Relaxed structures from a DFT study of the reaction O-H* + SiH3Me → O-SiH2Me* + H2 (first ligand exchange) on hydroxylated monoclinic HfO2(-111), with 2.3 terminal OH and 2.3 bridging OH per nm²

They can include metastable forms, forms that only their symmetry keeps from distorting, and reference structures, such as a clean host or a free molecule. Many lattices were held, and may come from another functional. Learned potentials proposed many of the starting structures, and made any amorphous part.

A slab (1 C, 18 H, 36 Hf, 78 O and 1 Si atoms), relaxed in r2SCAN+rVV10 with the first 45 atoms held:
134
Lattice="11.8704 0 0 -4.9449 11.0328 0 0 0 30" pbc="T T F"
H 5.751 0.775 6.004
H 0.148 4.439 6
H 6.411 8.122 6.001
O 6.536 0.742 6.556
O 0.933 4.409 6.553
O 7.196 8.091 6.554
H 7.313 2.317 6.789
H 1.708 5.995 6.787
H -3.897 9.674 6.787
O 7.827 3.063 7.194
O 2.221 6.74 7.193
O -3.384 10.418 7.194
O 10.59 0.437 7.717
O 4.985 4.115 7.717
O -0.62 7.793 7.717
O 4.18 0.523 7.891
O -1.425 4.201 7.891
O 4.84 7.878 7.891
O 1.743 1.992 8.309
Hf 9.5 2.307 8.263
O 8.008 5.67 8.308
Hf 3.895 5.984 8.263
O 2.403 9.348 8.307
Hf -1.71 9.662 8.263
Hf 6.26 0.164 8.485
O 8.253 0.694 8.528
Hf 3.756 2.563 8.468
Hf 0.655 3.841 8.484
O 2.648 4.372 8.528
Hf -1.849 6.241 8.467
Hf 6.92 7.519 8.484
O -2.957 8.05 8.527
Hf 4.416 9.918 8.467
Hf 0.508 0.409 8.787
Hf 6.774 4.087 8.787
Hf 1.168 7.764 8.787
O 5.817 2.116 9.188
O 0.213 5.793 9.187
O 6.478 9.47 9.187
O -0.556 2.245 9.378
O 5.71 5.923 9.378
O 0.104 9.6 9.378
O 8.502 3.201 9.728
O 2.897 6.879 9.728
O -2.708 10.556 9.728
O 3.706 2.776 10.431
O -1.901 6.46 10.435
O 4.366 10.131 10.439
O 6.62 0.145 10.792
O 1.007 3.837 10.773
O 7.275 7.523 10.801
O 0.206 0.295 10.945
O 6.47 3.978 10.945
O 0.863 7.655 10.94
Hf 5.499 1.981 11.292
Hf -0.113 5.658 11.29
Hf 6.139 9.341 11.308
Hf -0.27 2.287 11.533
Hf 0.391 9.636 11.544
O 4.225 0.415 11.587
O -1.391 4.093 11.575
Hf 5.995 5.97 11.563
O 4.876 7.764 11.582
O 9.635 1.673 11.704
Hf 8.51 3.491 11.748
O 4.026 5.363 11.692
O -1.594 9.042 11.684
Hf -2.691 10.863 11.737
Hf 2.907 7.171 11.761
Hf 8.373 0.102 12.006
Hf 2.756 3.805 11.97
Hf -2.848 7.468 11.988
O 1.772 1.814 12.32
O 8.033 5.477 12.337
O 2.417 9.148 12.357
O 7.24 1.944 12.503
O 1.624 5.628 12.503
O -3.969 9.317 12.543
O 4.535 2.989 12.838
O -1.067 6.67 12.853
O 5.184 10.275 12.884
O -0.253 2.634 13.546
O 6.005 6.292 13.595
O 0.359 9.898 13.579
O 8.816 3.53 13.904
O 3.204 7.187 13.926
O -2.368 10.918 13.888
O 2.434 3.678 14.068
O -3.185 7.351 14.097
O 3.078 11.022 14.095
Hf 1.482 1.733 14.452
Hf 7.736 5.353 14.479
Hf 2.12 9.032 14.494
Hf -3.579 9.352 14.704
O 0.223 0.162 14.757
O 5.587 1.393 14.754
Hf 7.589 1.932 14.784
Hf 4.489 3.219 14.802
O -0.011 5.089 14.773
Hf 1.988 5.617 14.802
Hf -1.123 6.891 14.818
O 6.499 3.755 14.913
Hf 5.138 10.593 14.891
Hf -1.258 3.486 15.031
O 0.888 7.458 15.003
O 6.357 8.745 14.963
Hf 5.01 7.156 15.138
Hf -0.594 10.84 15.056
O 9.667 1.59 15.39
O 4.056 5.246 15.413
O -1.62 8.927 15.404
O 3.901 9.003 15.493
O 3.252 1.671 15.567
O -2.351 5.339 15.565
O 0.423 2.69 16.082
O 6.67 6.188 16.075
O 1.076 10.069 16.096
H 0.943 3.44 16.486
H 1.596 10.818 16.496
O 7.313 1.356 16.718
O 1.711 4.986 16.722
H 7.117 6.721 16.769
H -4.112 10.857 16.835
O -3.882 9.915 16.877
H 5.672 10.231 16.929
H 5.374 8.082 17.231
H 8.107 1.308 17.26
H 2.508 4.946 17.26
H 7.529 7.847 17.576
Si 6.573 9.05 17.553
C 6.466 9.506 19.362
H 5.742 10.302 19.551
H 7.446 9.842 19.712
H 6.183 8.636 19.96

A slab (1 C, 18 H, 36 Hf, 78 O and 1 Si atoms), relaxed in r2SCAN+rVV10 with the first 45 atoms held:
134
Lattice="11.8704 0 0 -4.9449 11.0328 0 0 0 30" pbc="T T F"
H 5.751 0.775 6.004
H 0.148 4.439 6
H 6.411 8.122 6.001
O 6.536 0.742 6.556
O 0.933 4.409 6.553
O 7.196 8.091 6.554
H 7.313 2.317 6.789
H 1.708 5.995 6.787
H -3.897 9.674 6.787
O 7.827 3.063 7.194
O 2.221 6.74 7.193
O -3.384 10.418 7.194
O 10.59 0.437 7.717
O 4.985 4.115 7.717
O -0.62 7.793 7.717
O 4.18 0.523 7.891
O -1.425 4.201 7.891
O 4.84 7.878 7.891
O 1.743 1.992 8.309
Hf 9.5 2.307 8.263
O 8.008 5.67 8.308
Hf 3.895 5.984 8.263
O 2.403 9.348 8.307
Hf -1.71 9.662 8.263
Hf 6.26 0.164 8.485
O 8.253 0.694 8.528
Hf 3.756 2.563 8.468
Hf 0.655 3.841 8.484
O 2.648 4.372 8.528
Hf -1.849 6.241 8.467
Hf 6.92 7.519 8.484
O -2.957 8.05 8.527
Hf 4.416 9.918 8.467
Hf 0.508 0.409 8.787
Hf 6.774 4.087 8.787
Hf 1.168 7.764 8.787
O 5.817 2.116 9.188
O 0.213 5.793 9.187
O 6.478 9.47 9.187
O -0.556 2.245 9.378
O 5.71 5.923 9.378
O 0.104 9.6 9.378
O 8.502 3.201 9.728
O 2.897 6.879 9.728
O -2.708 10.556 9.728
O 3.703 2.774 10.434
O -1.903 6.465 10.439
O 4.364 10.127 10.435
O 6.616 0.147 10.781
O 1.006 3.835 10.779
O 7.277 7.506 10.788
O 0.206 0.298 10.941
O 6.475 3.978 10.937
O 0.864 7.654 10.939
Hf 5.493 1.977 11.292
Hf -0.121 5.662 11.299
Hf 6.152 9.334 11.298
Hf -0.266 2.283 11.538
Hf 5.999 5.961 11.537
Hf 0.393 9.637 11.541
O 4.222 0.416 11.601
O -1.387 4.092 11.593
O 4.883 7.766 11.602
O 9.63 1.676 11.69
Hf 8.512 3.488 11.747
O 4.023 5.364 11.68
O -1.582 9.041 11.692
Hf 2.904 7.171 11.75
Hf -2.701 10.853 11.751
Hf 8.363 0.108 11.993
Hf 2.754 3.802 11.979
Hf -2.85 7.478 12.007
O 1.772 1.807 12.34
O 8.039 5.476 12.348
O 2.431 9.146 12.352
O 7.236 1.943 12.502
O 1.627 5.63 12.504
O -3.97 9.303 12.506
O 4.554 3.013 12.839
O -1.074 6.67 12.867
O 5.193 10.319 12.859
O -0.263 2.587 13.557
O 6.007 6.249 13.569
O 0.408 9.935 13.562
O 8.79 3.523 13.901
O 3.203 7.193 13.914
O -2.402 10.91 13.913
O 2.439 3.673 14.076
O -3.202 7.334 14.131
O 3.09 11.014 14.093
Hf 1.471 1.705 14.492
Hf 7.751 5.356 14.482
Hf 2.122 9.04 14.505
O 5.598 1.408 14.738
Hf 7.593 1.93 14.793
Hf 4.494 3.215 14.803
O -0.004 5.076 14.771
Hf 1.982 5.608 14.809
Hf -1.122 6.885 14.842
O 6.28 8.745 14.83
Hf -3.604 9.329 14.809
Hf 5.151 10.567 14.834
O 0.22 0.128 14.87
Hf -1.26 3.469 15.034
O 6.514 3.778 15.029
Hf 4.995 7.159 15.022
O 0.906 7.45 15.002
Hf -0.598 10.839 15.026
O -1.502 8.921 15.287
O 9.658 1.58 15.393
O 4.066 5.256 15.427
O 3.267 1.679 15.563
O -2.35 5.292 15.556
O 3.906 9.001 15.56
O 0.414 2.704 16.091
O 6.639 6.321 16.12
O 1.077 10.079 16.093
H 0.933 3.453 16.497
H 1.593 10.833 16.492
O 7.303 1.345 16.729
O 1.714 4.981 16.731
H 6.428 5.636 16.765
O -3.68 9.326 16.802
H 6.127 10.337 17.173
H 8.092 1.301 17.278
H 2.511 4.93 17.265
H 5.435 10.608 17.316
H -2.177 7.308 17.399
Si -2.829 8.55 17.949
H -0.671 9.771 18.011
C -1.507 9.621 18.702
H 8.11 8.079 19.011
H -1.91 10.597 18.987
H -1.097 9.15 19.601

A slab (1 C, 18 H, 36 Hf, 78 O and 1 Si atoms), relaxed in r2SCAN+rVV10 with the first 45 atoms held:
134
Lattice="11.8704 0 0 -4.9449 11.0328 0 0 0 30" pbc="T T F"
H 5.751 0.775 6.004
H 0.148 4.439 6
H 6.411 8.122 6.001
O 6.536 0.742 6.556
O 0.933 4.409 6.553
O 7.196 8.091 6.554
H 7.313 2.317 6.789
H 1.708 5.995 6.787
H -3.897 9.674 6.787
O 7.827 3.063 7.194
O 2.221 6.74 7.193
O -3.384 10.418 7.194
O 10.59 0.437 7.717
O 4.985 4.115 7.717
O -0.62 7.793 7.717
O 4.18 0.523 7.891
O -1.425 4.201 7.891
O 4.84 7.878 7.891
O 1.743 1.992 8.309
Hf 9.5 2.307 8.263
O 8.008 5.67 8.308
Hf 3.895 5.984 8.263
O 2.403 9.348 8.307
Hf -1.71 9.662 8.263
Hf 6.26 0.164 8.485
O 8.253 0.694 8.528
Hf 3.756 2.563 8.468
Hf 0.655 3.841 8.484
O 2.648 4.372 8.528
Hf -1.849 6.241 8.467
Hf 6.92 7.519 8.484
O -2.957 8.05 8.527
Hf 4.416 9.918 8.467
Hf 0.508 0.409 8.787
Hf 6.774 4.087 8.787
Hf 1.168 7.764 8.787
O 5.817 2.116 9.188
O 0.213 5.793 9.187
O 6.478 9.47 9.187
O -0.556 2.245 9.378
O 5.71 5.923 9.378
O 0.104 9.6 9.378
O 8.502 3.201 9.728
O 2.897 6.879 9.728
O -2.708 10.556 9.728
O 3.705 2.775 10.431
O -1.902 6.458 10.434
O 4.366 10.13 10.438
O 6.62 0.145 10.792
O 1.006 3.836 10.772
O 7.275 7.522 10.8
O 0.206 0.295 10.944
O 6.47 3.977 10.943
O 0.862 7.654 10.939
Hf 5.499 1.981 11.293
Hf -0.114 5.658 11.29
Hf 6.139 9.342 11.308
Hf -0.271 2.286 11.533
Hf 0.39 9.636 11.543
O 4.224 0.414 11.586
O -1.39 4.093 11.577
Hf 5.995 5.969 11.562
O 4.877 7.764 11.586
O 9.634 1.673 11.7
Hf 8.51 3.49 11.748
O 4.026 5.362 11.688
O -1.595 9.041 11.68
Hf -2.692 10.863 11.737
Hf 2.907 7.171 11.76
Hf 8.373 0.102 12.005
Hf 2.756 3.805 11.97
Hf -2.848 7.467 11.986
O 1.772 1.813 12.321
O 8.033 5.477 12.336
O 2.417 9.147 12.356
O 7.24 1.944 12.504
O 1.625 5.627 12.499
O -3.969 9.316 12.543
O 4.536 2.991 12.838
O -1.068 6.672 12.85
O 5.186 10.28 12.884
O -0.256 2.625 13.547
O 6.002 6.282 13.596
O 0.356 9.896 13.577
O 8.814 3.529 13.905
O 3.202 7.183 13.926
O -2.371 10.916 13.89
O 2.433 3.677 14.069
O -3.187 7.349 14.096
O 3.077 11.02 14.094
Hf 1.481 1.731 14.454
Hf 7.736 5.351 14.478
Hf 2.119 9.03 14.493
Hf -3.583 9.348 14.704
O 0.224 0.159 14.773
O 5.585 1.391 14.752
Hf 7.587 1.928 14.787
Hf 4.49 3.217 14.803
O -0.012 5.086 14.764
Hf 1.986 5.615 14.803
Hf -1.124 6.89 14.816
O 6.5 3.751 14.924
O 6.351 8.743 14.95
Hf 5.136 10.59 14.891
Hf -1.259 3.484 15.03
O 0.886 7.456 15
Hf 5.008 7.153 15.136
Hf -0.595 10.837 15.055
O 9.664 1.588 15.391
O 4.054 5.245 15.416
O -1.623 8.926 15.404
O 3.898 9.002 15.493
O 3.252 1.669 15.568
O -2.35 5.338 15.564
O 0.421 2.691 16.082
O 6.674 6.193 16.072
O 1.075 10.064 16.093
H 0.939 3.441 16.489
H 1.596 10.814 16.493
O 7.312 1.328 16.716
O 1.703 4.993 16.724
H 7.113 6.717 16.778
H -4.127 10.832 16.84
O -3.895 9.89 16.89
H 5.664 10.22 16.934
H 5.367 8.075 17.218
H 8.104 1.277 17.26
H 2.494 4.958 17.27
H 7.51 7.828 17.618
Si 6.559 9.037 17.569
C 6.403 9.487 19.375
H 5.649 10.257 19.55
H 7.361 9.849 19.756
H 6.129 8.603 19.957

A slab (1 C, 18 H, 36 Hf, 78 O and 1 Si atoms), relaxed in r2SCAN+rVV10 with the first 45 atoms held:
134
Lattice="11.8704 0 0 -4.9449 11.0328 0 0 0 30" pbc="T T F"
H 5.751 0.775 6.004
H 0.148 4.439 6
H 6.411 8.122 6.001
O 6.536 0.742 6.556
O 0.933 4.409 6.553
O 7.196 8.091 6.554
H 7.313 2.317 6.789
H 1.708 5.995 6.787
H -3.897 9.674 6.787
O 7.827 3.063 7.194
O 2.221 6.74 7.193
O -3.384 10.418 7.194
O 10.59 0.437 7.717
O 4.985 4.115 7.717
O -0.62 7.793 7.717
O 4.18 0.523 7.891
O -1.425 4.201 7.891
O 4.84 7.878 7.891
O 1.743 1.992 8.309
Hf 9.5 2.307 8.263
O 8.008 5.67 8.308
Hf 3.895 5.984 8.263
O 2.403 9.348 8.307
Hf -1.71 9.662 8.263
Hf 6.26 0.164 8.485
O 8.253 0.694 8.528
Hf 3.756 2.563 8.468
Hf 0.655 3.841 8.484
O 2.648 4.372 8.528
Hf -1.849 6.241 8.467
Hf 6.92 7.519 8.484
O -2.957 8.05 8.527
Hf 4.416 9.918 8.467
Hf 0.508 0.409 8.787
Hf 6.774 4.087 8.787
Hf 1.168 7.764 8.787
O 5.817 2.116 9.188
O 0.213 5.793 9.187
O 6.478 9.47 9.187
O -0.556 2.245 9.378
O 5.71 5.923 9.378
O 0.104 9.6 9.378
O 8.502 3.201 9.728
O 2.897 6.879 9.728
O -2.708 10.556 9.728
O 3.706 2.776 10.431
O -1.902 6.459 10.434
O 4.366 10.131 10.439
O 6.62 0.146 10.792
O 1.007 3.837 10.773
O 7.275 7.523 10.8
O 0.206 0.294 10.945
O 6.471 3.978 10.944
O 0.863 7.655 10.94
Hf 5.499 1.981 11.293
Hf -0.114 5.658 11.29
Hf 6.139 9.341 11.308
Hf -0.27 2.286 11.533
Hf 0.39 9.636 11.544
O 4.224 0.414 11.586
O -1.39 4.093 11.577
Hf 5.995 5.969 11.563
O 4.877 7.764 11.585
O 9.634 1.673 11.702
Hf 8.51 3.491 11.748
O 4.026 5.363 11.691
O -1.594 9.041 11.681
Hf -2.692 10.863 11.737
Hf 2.907 7.171 11.761
Hf 8.373 0.103 12.005
Hf 2.756 3.805 11.97
Hf -2.848 7.468 11.987
O 1.772 1.813 12.32
O 8.034 5.477 12.336
O 2.417 9.148 12.357
O 7.24 1.944 12.504
O 1.625 5.628 12.501
O -3.969 9.317 12.544
O 4.535 2.991 12.838
O -1.068 6.672 12.851
O 5.186 10.278 12.885
O -0.254 2.628 13.546
O 6.004 6.286 13.595
O 0.357 9.896 13.578
O 8.814 3.529 13.905
O 3.203 7.185 13.926
O -2.369 10.917 13.889
O 2.434 3.677 14.069
O -3.187 7.35 14.096
O 3.078 11.022 14.095
Hf 1.481 1.731 14.453
Hf 7.736 5.352 14.478
Hf 2.119 9.031 14.493
Hf -3.581 9.35 14.705
O 0.224 0.159 14.767
O 5.586 1.393 14.753
Hf 7.588 1.93 14.786
Hf 4.489 3.218 14.803
O -0.011 5.088 14.767
Hf 1.987 5.616 14.802
Hf -1.123 6.891 14.816
O 6.499 3.752 14.92
Hf 5.137 10.591 14.89
Hf -1.259 3.485 15.029
O 0.887 7.457 15
O 6.354 8.743 14.957
Hf 5.009 7.154 15.138
Hf -0.595 10.838 15.056
O 9.666 1.589 15.39
O 4.055 5.246 15.415
O -1.622 8.927 15.403
O 3.899 9.003 15.492
O 3.251 1.669 15.568
O -2.35 5.338 15.563
O 0.423 2.693 16.08
O 6.672 6.189 16.072
O 1.075 10.067 16.094
H 0.942 3.442 16.487
H 1.597 10.815 16.495
O 7.312 1.34 16.717
O 1.708 4.992 16.723
H 7.115 6.719 16.772
H -4.12 10.842 16.849
O -3.891 9.9 16.889
H 5.663 10.219 16.936
H 5.369 8.066 17.215
H 8.104 1.296 17.261
H 2.504 4.956 17.262
H 7.52 7.834 17.588
Si 6.561 9.037 17.556
C 6.368 9.501 19.355
H 5.343 9.811 19.568
H 7.031 10.332 19.613
H 6.616 8.66 20.008

A slab (1 C, 18 H, 36 Hf, 78 O and 1 Si atoms), relaxed in r2SCAN+rVV10 with the first 45 atoms held:
134
Lattice="11.8704 0 0 -4.9449 11.0328 0 0 0 30" pbc="T T F"
H 5.751 0.775 6.004
H 0.148 4.439 6
H 6.411 8.122 6.001
O 6.536 0.742 6.556
O 0.933 4.409 6.553
O 7.196 8.091 6.554
H 7.313 2.317 6.789
H 1.708 5.995 6.787
H -3.897 9.674 6.787
O 7.827 3.063 7.194
O 2.221 6.74 7.193
O -3.384 10.418 7.194
O 10.59 0.437 7.717
O 4.985 4.115 7.717
O -0.62 7.793 7.717
O 4.18 0.523 7.891
O -1.425 4.201 7.891
O 4.84 7.878 7.891
O 1.743 1.992 8.309
Hf 9.5 2.307 8.263
O 8.008 5.67 8.308
Hf 3.895 5.984 8.263
O 2.403 9.348 8.307
Hf -1.71 9.662 8.263
Hf 6.26 0.164 8.485
O 8.253 0.694 8.528
Hf 3.756 2.563 8.468
Hf 0.655 3.841 8.484
O 2.648 4.372 8.528
Hf -1.849 6.241 8.467
Hf 6.92 7.519 8.484
O -2.957 8.05 8.527
Hf 4.416 9.918 8.467
Hf 0.508 0.409 8.787
Hf 6.774 4.087 8.787
Hf 1.168 7.764 8.787
O 5.817 2.116 9.188
O 0.213 5.793 9.187
O 6.478 9.47 9.187
O -0.556 2.245 9.378
O 5.71 5.923 9.378
O 0.104 9.6 9.378
O 8.502 3.201 9.728
O 2.897 6.879 9.728
O -2.708 10.556 9.728
O 3.71 2.786 10.427
O -1.912 6.453 10.434
O 4.374 10.137 10.445
O 6.624 0.145 10.799
O 1.004 3.841 10.767
O 7.282 7.528 10.804
O 0.201 0.29 10.947
O 6.472 3.978 10.938
O 0.862 7.662 10.944
Hf 5.499 1.976 11.289
Hf -0.114 5.656 11.278
Hf 6.151 9.341 11.302
O 4.22 0.416 11.548
Hf -0.271 2.286 11.532
Hf 5.996 5.968 11.543
O -1.391 4.084 11.582
O 4.88 7.769 11.569
Hf 0.376 9.646 11.589
O 9.632 1.661 11.712
O 4.034 5.372 11.702
O -1.603 9.039 11.691
Hf -2.69 10.873 11.735
Hf 8.51 3.48 11.754
Hf 2.901 7.186 11.757
Hf 8.358 0.098 12.011
Hf 2.758 3.811 11.96
Hf -2.851 7.469 12.007
O 1.765 1.831 12.305
O 8.021 5.46 12.349
O 2.413 9.156 12.368
O 7.231 1.941 12.515
O 1.628 5.637 12.488
O -3.97 9.322 12.576
O 4.544 2.987 12.831
O -1.081 6.642 12.828
O 5.194 10.251 12.905
O -0.261 2.591 13.553
O 6.026 6.342 13.581
O 0.363 9.946 13.614
O -2.336 10.968 13.83
O 8.809 3.517 13.916
O 3.214 7.208 13.909
O 2.446 3.697 14.048
O -3.223 7.317 14.111
O 3.087 11.024 14.105
Hf 1.494 1.734 14.453
Hf 7.758 5.353 14.486
Hf 2.081 9.061 14.507
Hf -3.516 9.394 14.73
O 0.241 0.15 14.807
O 5.56 1.397 14.83
Hf 7.558 1.917 14.807
Hf 4.499 3.231 14.79
O 0.014 5.042 14.752
Hf 2.001 5.621 14.789
Hf -1.106 6.836 14.783
O 6.504 3.779 14.944
Hf 5.173 10.588 14.869
Hf -1.255 3.455 15.036
O 0.91 7.433 14.99
Hf 5.012 7.167 15.065
O -1.508 8.8 15.159
O 6.417 8.8 15.202
Hf -0.714 10.836 15.188
O 9.673 1.567 15.41
O 4.08 5.298 15.411
O 3.926 9.002 15.509
O 3.244 1.773 15.568
O -2.347 5.307 15.584
O 0.429 2.685 16.093
O 6.658 6.252 16.134
O 1.049 10.056 16.132
O -2.585 10.434 16.43
H 0.953 3.443 16.477
H 1.569 10.802 16.528
O 1.736 4.978 16.712
H 7.169 6.851 16.689
H 1.931 0.163 16.838
O 7.344 1.343 16.753
H 8.176 1.298 17.235
H 2.544 4.93 17.232
H 5.52 10.592 17.236
H 5.142 8.273 17.871
H 7.336 9.267 18.091
Si 5.88 9.514 18.212
C 5.42 10.112 19.913
H 4.351 10.329 19.978
H 5.97 11.023 20.166
H 5.658 9.355 20.665

A slab (1 C, 18 H, 36 Hf, 78 O and 1 Si atoms), relaxed in r2SCAN+rVV10 with the first 45 atoms held:
134
Lattice="11.8704 0 0 -4.9449 11.0328 0 0 0 30" pbc="T T F"
H 5.751 0.775 6.004
H 0.148 4.439 6
H 6.411 8.122 6.001
O 6.536 0.742 6.556
O 0.933 4.409 6.553
O 7.196 8.091 6.554
H 7.313 2.317 6.789
H 1.708 5.995 6.787
H -3.897 9.674 6.787
O 7.827 3.063 7.194
O 2.221 6.74 7.193
O -3.384 10.418 7.194
O 10.59 0.437 7.717
O 4.985 4.115 7.717
O -0.62 7.793 7.717
O 4.18 0.523 7.891
O -1.425 4.201 7.891
O 4.84 7.878 7.891
O 1.743 1.992 8.309
Hf 9.5 2.307 8.263
O 8.008 5.67 8.308
Hf 3.895 5.984 8.263
O 2.403 9.348 8.307
Hf -1.71 9.662 8.263
Hf 6.26 0.164 8.485
O 8.253 0.694 8.528
Hf 3.756 2.563 8.468
Hf 0.655 3.841 8.484
O 2.648 4.372 8.528
Hf -1.849 6.241 8.467
Hf 6.92 7.519 8.484
O -2.957 8.05 8.527
Hf 4.416 9.918 8.467
Hf 0.508 0.409 8.787
Hf 6.774 4.087 8.787
Hf 1.168 7.764 8.787
O 5.817 2.115 9.188
O 0.213 5.793 9.187
O 6.478 9.47 9.187
O -0.555 2.245 9.378
O 5.71 5.923 9.378
O 0.105 9.6 9.378
O 8.502 3.201 9.729
O 2.897 6.879 9.728
O -2.708 10.556 9.728
O 3.7 2.768 10.436
O -1.906 6.445 10.435
O 4.36 10.123 10.436
O 6.613 0.15 10.785
O 1.006 3.827 10.783
O 7.27 7.508 10.786
O 0.207 0.298 10.939
O 6.471 3.976 10.939
O 0.865 7.653 10.937
Hf 5.492 1.979 11.294
Hf -0.115 5.656 11.293
Hf 6.147 9.337 11.301
Hf -0.268 2.279 11.542
Hf 5.995 5.958 11.548
Hf 0.39 9.634 11.538
O 4.223 0.413 11.61
O -1.382 4.091 11.613
O 4.883 7.767 11.615
O 9.625 1.684 11.678
Hf 8.51 3.495 11.75
O 4.018 5.359 11.676
O -1.588 9.039 11.674
Hf 2.906 7.169 11.753
Hf -2.7 10.85 11.751
Hf 8.365 0.116 11.991
Hf 2.754 3.794 11.985
Hf -2.852 7.474 11.983
O 8.031 5.476 12.348
O 1.769 1.798 12.352
O 2.424 9.149 12.352
O 7.237 1.949 12.505
O 1.63 5.625 12.503
O -3.975 9.304 12.508
O 4.547 3.006 12.844
O -1.059 6.686 12.842
O 5.207 10.358 12.853
O -0.275 2.544 13.572
O 5.98 6.214 13.583
O 0.372 9.893 13.57
O 8.8 3.529 13.914
O 3.196 7.194 13.92
O -2.409 10.883 13.917
O 2.428 3.66 14.084
O -3.181 7.336 14.082
O 3.081 11.015 14.084
Hf 1.466 1.686 14.505
Hf 7.734 5.359 14.499
Hf 2.115 9.035 14.494
O 5.589 1.394 14.744
O -0.012 5.075 14.738
Hf 7.586 1.931 14.789
Hf 4.49 3.212 14.809
Hf 1.983 5.607 14.798
Hf -1.117 6.889 14.807
O 6.246 8.748 14.759
Hf -3.628 9.287 14.791
Hf 5.143 10.571 14.837
O 0.241 0.098 14.975
Hf -1.262 3.473 15.03
O 6.504 3.77 14.994
O 0.896 7.45 15.001
Hf -0.607 10.826 15.034
Hf 5.002 7.145 15.06
O 9.656 1.581 15.397
O 4.055 5.245 15.417
O -1.559 8.927 15.404
O 3.889 9.011 15.546
O 3.259 1.662 15.572
O -2.341 5.339 15.567
O 0.414 2.717 16.093
O 6.71 6.369 16.082
O 1.075 10.073 16.093
H 0.931 3.47 16.492
H 7.218 7.115 16.494
H 1.591 10.84 16.472
O 7.31 1.319 16.72
O 1.695 5.018 16.729
O 7.959 8.716 16.738
H 5.642 10.372 17.113
H 8.118 1.267 17.239
H 2.495 4.966 17.261
H -3.11 8.684 17.27
H 5.324 7.973 17.545
Si 5.282 9.338 18.136
H 2.818 9.584 18.064
C 3.592 9.682 18.829
H 6.32 9.43 19.188
H 3.532 10.687 19.256
H 3.368 8.973 19.631

A slab (1 C, 18 H, 36 Hf, 78 O and 1 Si atoms), relaxed in r2SCAN+rVV10 with the first 45 atoms held:
134
Lattice="11.8704 0 0 -4.9449 11.0328 0 0 0 30" pbc="T T F"
H 5.751 0.775 6.004
H 0.148 4.439 6
H 6.411 8.122 6.001
O 6.536 0.742 6.556
O 0.933 4.409 6.553
O 7.196 8.091 6.554
H 7.313 2.317 6.789
H 1.708 5.995 6.787
H -3.897 9.674 6.787
O 7.827 3.063 7.194
O 2.221 6.74 7.193
O -3.384 10.418 7.194
O 10.59 0.437 7.717
O 4.985 4.115 7.717
O -0.62 7.793 7.717
O 4.18 0.523 7.891
O -1.425 4.201 7.891
O 4.84 7.878 7.891
O 1.743 1.992 8.309
Hf 9.5 2.307 8.263
O 8.008 5.67 8.308
Hf 3.895 5.984 8.263
O 2.403 9.348 8.307
Hf -1.71 9.662 8.263
Hf 6.26 0.164 8.485
O 8.253 0.694 8.528
Hf 3.756 2.563 8.468
Hf 0.655 3.841 8.484
O 2.648 4.372 8.528
Hf -1.849 6.241 8.467
Hf 6.92 7.519 8.484
O -2.957 8.05 8.527
Hf 4.416 9.918 8.467
Hf 0.508 0.409 8.787
Hf 6.774 4.087 8.787
Hf 1.168 7.764 8.787
O 5.817 2.115 9.188
O 0.213 5.793 9.187
O 6.478 9.47 9.187
O -0.555 2.245 9.378
O 5.71 5.923 9.378
O 0.105 9.6 9.378
O 8.502 3.201 9.729
O 2.897 6.879 9.728
O -2.708 10.556 9.728
O 3.699 2.767 10.435
O -1.906 6.446 10.436
O 4.361 10.123 10.435
O 6.611 0.149 10.781
O 1.004 3.83 10.786
O 7.273 7.506 10.786
O 0.206 0.298 10.939
O 6.47 3.975 10.938
O 0.867 7.653 10.939
Hf 5.49 1.978 11.293
Hf -0.119 5.659 11.3
Hf 6.153 9.334 11.294
Hf -0.27 2.28 11.547
Hf 5.996 5.957 11.539
Hf 0.392 9.633 11.542
O 4.224 0.413 11.613
O -1.383 4.089 11.615
O 4.884 7.769 11.611
O 9.624 1.682 11.676
O 4.016 5.361 11.674
O -1.585 9.039 11.679
Hf 8.511 3.492 11.753
Hf 2.905 7.173 11.751
Hf -2.7 10.85 11.75
Hf 8.359 0.117 11.984
Hf 2.752 3.796 11.983
Hf -2.845 7.471 11.992
O 1.765 1.798 12.35
O 8.029 5.472 12.353
O 2.429 9.153 12.352
O 7.234 1.946 12.502
O 1.63 5.627 12.509
O -3.973 9.305 12.505
O 4.546 3.008 12.841
O 5.208 10.363 12.843
O -1.058 6.679 12.853
O -0.283 2.539 13.582
O 5.977 6.215 13.57
O 0.386 9.898 13.572
O 8.799 3.515 13.919
O 3.197 7.206 13.916
O -2.412 10.885 13.915
O 2.423 3.658 14.082
O -3.184 7.338 14.086
O 3.088 11.015 14.083
Hf 1.468 1.682 14.501
Hf 7.72 5.358 14.497
Hf 2.127 9.042 14.505
O 5.592 1.396 14.737
O 6.249 8.751 14.74
Hf 7.587 1.929 14.797
Hf 4.488 3.211 14.805
O -0.016 5.071 14.766
Hf 1.978 5.61 14.79
Hf -1.122 6.895 14.838
Hf -3.625 9.286 14.794
Hf 5.15 10.568 14.809
O 0.238 0.094 14.996
O 6.5 3.771 14.998
Hf 5.001 7.149 15.034
O 0.903 7.454 14.975
Hf -0.603 10.828 15.029
Hf -1.265 3.468 15.055
O 9.66 1.569 15.416
O 4.048 5.248 15.402
O -1.554 8.937 15.396
O -2.372 5.331 15.543
O 3.263 1.662 15.568
O 3.92 9.018 15.573
O 0.438 2.697 16.087
O 6.676 6.392 16.09
O 1.074 10.072 16.094
H 0.95 3.442 16.495
H 7.197 7.145 16.487
H 1.591 10.826 16.492
O 7.3 1.337 16.727
O 1.715 5.036 16.744
O 7.966 8.679 16.722
H -0.601 6.717 17.08
H 2.549 4.975 17.221
H 8.098 1.291 17.261
H -3.106 8.624 17.255
H -0.987 4.351 17.611
Si -1.047 5.744 18.128
H -2.46 6.072 18.436
H 1.077 5.736 19.364
C 0.04 5.957 19.62
H -0.014 6.982 19.997
H -0.273 5.284 20.423
